First-principles data

ZrSnGe2O8 (P2/m, no. 10) | SevenNet-0 (machine-learned potential) | lowest optical phonon at the zone centre (negative if imaginary): 109.4 cm⁻¹
Ge3Si (P3m1) | PET-OMAD-S (machine-learned potential) | lowest optical phonon at the zone centre (negative if imaginary): 51.35 cm⁻¹
calcium carbodiimide (R-3m, no. 166), +3% shear strain between [0001] and [1-100] | PBE | lowest optical phonon at the zone centre (negative if imaginary): 234.2 cm⁻¹ | mean electronic relative permittivity: 3.349 | long-wavelength refractive index (mean over directions): 1.830
WNbC (P3m1, no. 156) | PET-OMat-S (machine-learned potential) | lowest optical phonon at the zone centre (negative if imaginary): 144.1 cm⁻¹